## YSc2In3N6 in Cm, monoclinic
DFT (r2SCAN) results
remark: doubtful: it includes the strain energy of another functional's geometry
formation energy: -1.02 eV/atom

## LaYS3 in P3m1, trigonal
DFT (LDA) results
formation energy: -2.23 eV/atom

## TaNiSi2 in P4/mmm, tetragonal
DFT-PBEsol results
formation energy: -0.34 eV/atom

## Zn2SnHfO6 in R3
DFT-PBEsol results
remark: doubtful: it includes the strain energy of another functional's geometry
formation energy: -2.19 eV/atom